{"compound": "pristine monoclinic WO3(001) slab after adding 2.8 HCl per nm² as adsorbate", "system": "removal of one surface atom as WO2Cl2(g), periodic surface cell, 1.08 nm² in area", "method": "HSE06//r2SCAN+rVV10", "remark": "not checked against measurements; an upper bound", "lowest-energy removal cost among the sites examined, any ligands taken off the surface [eV]": 2.53}